DFT results

Within DFT-HSE06, substitutional sulfur on the oxygen site paired with substitutional barium on the hafnium site (SO–BaHf) in monoclinic HfO2 in #14 (charge -1, spin 1/2, on the O site with 3 Hf at a mean 2.08 Å, about C1 symmetry, nucleus: Ba with 6 O at 2.36 to 2.61 Å and 1 S at 2.97 Å, part of the defect, 2.97 Å from the atom with the most spin) (remark: this charge is never the stable one) is found to have a quadrupole coupling eQVzz/h of ¹³⁷Ba of 107 MHz, a field-gradient asymmetry η of 0.28, a net spin on the atom (in its Voronoi cell) of 0.025 electrons, a net s spin on the atom (in its PAW sphere) of 0.001 electrons, a net p spin on the atom (in its PAW sphere) of 0.010 electrons and a net d spin on the atom (in its PAW sphere) of 0.010 electrons.